Simulation summary

Task: estimate the LDA result for manganese(II) selenide (I-4m2) (+1% biaxial strain in the (110) plane).
Answer: magnetic moment 0.0 μB/atom

Q: What does r2SCAN give for C1 Ge11 (P3m1) (-0.8% biaxial strain in the (0001) plane)?
A: The strain normal to the (0001) plane is 0.276 %.

Task: estimate the PBE result for BST50 (P4/mmm) (+0.5% uniaxial strain along [001]).
Answer: energy relative to the unstrained cell 0.201 meV/atom and uniaxial stress, positive in tension 1.180 GPa

Q: What does PET-MAD-S 1.6+D3(BJ) (machine-learned potential) give for Ga8 S1 Se7 (P3m1)?
A: The volume is 24 Å³/atom.